At the rev-vdW-DF2 level, Ge2H7Cl3 (P1) shows a mass per unit volume of 1.95 g/cm^3 and an energy relative to competing phases of 106 meV atom⁻¹. At the DFT-r2SCAN level, K2HfS3 (C2/c) shows a mass per unit volume of 3.89 g/cm^3, an energy relative to competing phases of 8 meV atom⁻¹ and an E_coh of 4.54 eV atom⁻¹. At the DFT-PBE level, BaCaAsH (P-6m2) shows a mass per unit volume of 4.13 g/cm^3, an energy relative to competing phases of 18 meV atom⁻¹ and an E_coh of 3.18 eV atom⁻¹. At the DFT-r2SCAN level, quartz-type BPO4 (P3_121) shows a mass per unit volume of 3.06 g/cm^3, an energy relative to competing phases of 27 meV atom⁻¹ and an E_coh of 5.94 eV atom⁻¹. Experimentally, it has a density of 3.069 g/cm³ (quartz type, X-ray density). At the DFT-PBE level, ZrGeTe (P4/nmm) shows a mass per unit volume of 7.31 g/cm^3, an energy relative to competing phases of -41 meV atom⁻¹, an E_coh of 4.91 eV atom⁻¹ and a density of states at the Fermi level of 0.21 per eV per atom. In the lab, it shows a density of 7.66 g/cm³ (tetragonal, X-ray density). According to DFT-r2SCAN, La4Cu3RuO12 (P-1) has a mass per unit volume of 7.12 g/cm^3, an energy relative to competing phases of 9 meV atom⁻¹, an E_coh of 5.74 eV atom⁻¹ and a density of states at the Fermi level of 0.08 per eV per atom. At the r²SCAN+rVV10 level, LaSbTe (P4/nmm) shows a mass per unit volume of 6.89 g/cm^3, an energy relative to competing phases of 13 meV atom⁻¹, an E_coh of 4.64 eV atom⁻¹ and a density of states at the Fermi level of 0.15 per eV per atom. At the r²SCAN+rVV10 level, ordered Mg0.5Cd0.5Se (R3m) shows a mass per unit volume of 4.50 g/cm^3, an energy relative to competing phases of 15 meV atom⁻¹ and an E_coh of 3.22 eV atom⁻¹. According to DFT-r2SCAN, Ba2HfMoO6 (P4/mmm) has a mass per unit volume of 7.65 g/cm^3, an energy relative to competing phases of 22 meV atom⁻¹, an E_coh of 6.44 eV atom⁻¹ and a density of states at the Fermi level of 0.14 per eV per atom. According to DFT-r2SCAN, Be18Al2SiC11 (P3m1) has a mass per unit volume of 2.59 g/cm^3, an energy relative to competing phases of 18 meV atom⁻¹ and an E_coh of 5.39 eV atom⁻¹. At the r²SCAN+U+rVV10 level, ZnFeOCl3 (P-4m2) shows a mass per unit volume of 3.13 g/cm^3 and an energy relative to competing phases of 42 meV atom⁻¹. According to r²SCAN+rVV10, Cs2LiScI6 (Fm-3m) has a mass per unit volume of 4.54 g/cm^3, an energy relative to competing phases of 10 meV atom⁻¹ and an E_coh of 3.20 eV atom⁻¹. At the r²SCAN+rVV10 level, LaAl(BO3)2 (C2) (no spin) shows a mass per unit volume of 4.01 g/cm^3 and an E_coh of 6.87 eV atom⁻¹. According to DFT-r2SCAN, NiPt2Al3 (P-3m1) has a mass per unit volume of 10.76 g/cm^3, an energy relative to competing phases of 69 meV atom⁻¹, an E_coh of 5.36 eV atom⁻¹ and a density of states at the Fermi level of 0.36 per eV per atom. According to DFT-r2SCAN, Li3NiCo4O8 (R-3m) has a mass per unit volume of 5.47 g/cm^3, an energy relative to competing phases of 44 meV atom⁻¹ and an E_coh of 4.75 eV atom⁻¹. According to r²SCAN+U+rVV10, Tl2MnI4 (Cmmm) has a mass per unit volume of 5.20 g/cm^3 and an energy relative to competing phases of 76 meV atom⁻¹.